First-principles data

Calculations on tetragonal AgAu4Zn5 (P4/mmm, no. 123) with r2SCAN meta-GGA yield a width of hyperbolic range of 0.00 eV and a mean interband ε2 from 800 to 2500 nm of 14. With r2SCAN meta-GGA, we obtain for Sr2MgPd4In3 (P-4m2) a width of hyperbolic range of 0.00 eV and a mean interband ε2 from 800 to 2500 nm of 34. Calculations on monoclinic Sr2Mg3Au2 (C2/m, no. 12) with r2SCAN meta-GGA yield a width of hyperbolic range of 0.00 eV and a mean interband ε2 from 800 to 2500 nm of 41. With r2SCAN meta-GGA, we obtain for rhombohedral La8Rh3IrAu4 (R-3m, no. 166) a width of hyperbolic range of 0.00 eV and a mean interband ε2 from 800 to 2500 nm of 25. Calculations on monoclinic NiPd5As4 (C2/m, no. 12) with r2SCAN meta-GGA yield a width of hyperbolic range of 0.00 eV and a mean interband ε2 from 800 to 2500 nm of 50. With r2SCAN meta-GGA, we obtain for Zr4CuAl (I422) a width of hyperbolic range of 0.00 eV and a mean interband ε2 from 800 to 2500 nm of 57. Calculations on monoclinic La2IrZn (P21/m, no. 11) with r2SCAN meta-GGA yield a width of hyperbolic range of 0.00 eV and a mean interband ε2 from 800 to 2500 nm of 38. Calculations on monoclinic Ba2PdAg2 (C2/m, no. 12) with r2SCAN meta-GGA yield a width of hyperbolic range of 0.00 eV and a mean interband ε2 from 800 to 2500 nm of 20. With r2SCAN meta-GGA, we obtain for orthorhombic VMn3Rh4 (Pmmm, no. 47) a width of hyperbolic range of 0.00 eV and a mean interband ε2 from 800 to 2500 nm of 45. Calculations on tetragonal La2YPt4Ga3 (P-4m2, no. 115) with r2SCAN meta-GGA yield a width of hyperbolic range of 0.00 eV and a mean interband ε2 from 800 to 2500 nm of 35. Calculations on hexagonal Zr2Rh3Al (P63/mmc, no. 194) with r2SCAN meta-GGA yield a width of hyperbolic range of 0.00 eV and a mean interband ε2 from 800 to 2500 nm of 47. With r2SCAN meta-GGA, we obtain for V2CuZn (Pmma) a width of hyperbolic range of 0.00 eV and a mean interband ε2 from 800 to 2500 nm of 45. Calculations on BaPd3As2 (C2/m) with r2SCAN meta-GGA yield a width of hyperbolic range of 0.00 eV and a mean interband ε2 from 800 to 2500 nm of 36. Calculations on orthorhombic BaAuGa2 (Cmcm, no. 63) with r2SCAN meta-GGA yield a width of hyperbolic range of 0.00 eV and a mean interband ε2 from 800 to 2500 nm of 26. Calculations on trigonal Ni3Bi2 (P-3m1, no. 164) with r2SCAN+rVV10 yield a width of hyperbolic range of 0.00 eV and a mean interband ε2 from 800 to 2500 nm of 36. Calculations on monoclinic Ba5In4 (C2/m, no. 12) with r2SCAN meta-GGA yield a width of hyperbolic range of 0.00 eV and a mean interband ε2 from 800 to 2500 nm of 23. Calculations on La3Pd2CuIn3 (P-62m) with r2SCAN meta-GGA yield a width of hyperbolic range of 0.00 eV and a mean interband ε2 from 800 to 2500 nm of 34. With r2SCAN meta-GGA, we obtain for Mg6PtAu5 (Immm) a width of hyperbolic range of 0.00 eV and a mean interband ε2 from 800 to 2500 nm of 25. With r2SCAN meta-GGA, we obtain for orthorhombic Ba3CaZn3 (Cmcm, no. 63) a width of hyperbolic range of 0.00 eV and a mean interband ε2 from 800 to 2500 nm of 37. With r2SCAN meta-GGA, we obtain for tetragonal MgIn8Sn2 (P4/mmm, no. 123) a width of hyperbolic range of 0.00 eV and a mean interband ε2 from 800 to 2500 nm of 100. Calculations on tetragonal YCu2GaSi (I4mm, no. 107) with r2SCAN meta-GGA yield a width of hyperbolic range of 0.00 eV and a mean interband ε2 from 800 to 2500 nm of 18. With r2SCAN meta-GGA, we obtain for Sr2MgSbO6 (R-3) a width of hyperbolic range of 0.00 eV and a mean interband ε2 from 800 to 2500 nm of 3.0. With r2SCAN meta-GGA, we obtain for orthorhombic AgSn (Cmcm, no. 63) a width of hyperbolic range of 0.00 eV and a mean interband ε2 from 800 to 2500 nm of 49. With r2SCAN meta-GGA, we obtain for tetragonal Sr2Au4GaGe3 (P-4m2, no. 115) a width of hyperbolic range of 0.00 eV and a mean interband ε2 from 800 to 2500 nm of 28. Calculations on tetragonal Ba2IrSnN (P4/mmm, no. 123) with r2SCAN+rVV10 yield a width of hyperbolic range of 0.00 eV and a mean interband ε2 from 800 to 2500 nm of 33. Calculations on tetragonal Ca3MgZn4 (P4/mmm, no. 123) with r2SCAN meta-GGA yield a width of hyperbolic range of 0.00 eV and a mean interband ε2 from 800 to 2500 nm of 23. With r2SCAN meta-GGA, we obtain for tetragonal Ti5Zn3 (P4/mmm, no. 123) a width of hyperbolic range of 0.00 eV and a mean interband ε2 from 800 to 2500 nm of 29. Calculations on tetragonal Pt5CdGe (P4/mmm, no. 123) with r2SCAN meta-GGA yield a width of hyperbolic range of 0.00 eV and a mean interband ε2 from 800 to 2500 nm of 39. Calculations on La5Cu2Ga3Al15 (I4mm) with r2SCAN meta-GGA yield a width of hyperbolic range of 0.00 eV and a mean interband ε2 from 800 to 2500 nm of 51. With r2SCAN meta-GGA, we obtain for tetragonal Li3ScCd4 (P4/mmm, no. 123) a width of hyperbolic range of 0.00 eV and a mean interband ε2 from 800 to 2500 nm of 30. Calculations on orthorhombic LiBa2Ag4Al5 (Amm2, no. 38) with r2SCAN meta-GGA yield a width of hyperbolic range of 0.00 eV and a mean interband ε2 from 800 to 2500 nm of 34. With r2SCAN meta-GGA, we obtain for BaAg3Cd2 (P6/mmm) a width of hyperbolic range of 0.00 eV and a mean interband ε2 from 800 to 2500 nm of 35.